Crystal & Space group & Method & Remark & Result \\
\hline
NbMo3N4 & C2/m & PET-OMAD-S (machine-learned potential) & without LO-TO splitting & ω_max(Γ) 642 1/cm \\
tetragonal Cu₂PbSe₄Ti & I-4, No. 82 & PBE & - & atomic volume 25.7 Å3/atom \\